DFT results

InGaZnO4 (amorphous, low density, 5.53 g/cm³), O atom (bonded to 2 Ga and 1 Zn; 3.40 Å from the defect) at an O vacancy holding one H (charge +1; as H on metal; the missing O was bonded to 3 In and 1 Zn; nearest metals In at 1.8 Å, In at 2.5 Å, In at 2.8 Å, In at 2.9 Å and Zn at 3.0 Å) | r²SCAN (remark: not checked against measurements; a learned potential made the glass; without the cell's charged background, about 0.2 eV higher per unit of positive charge; with the core hole its sign may differ) | initial-state O 1s binding energy relative to the average for oxygen in the defect-free film: -0.07 eV | O 1s binding energy shift in the initial-state approximation, relative to the same atom without the defect: 0.20 eV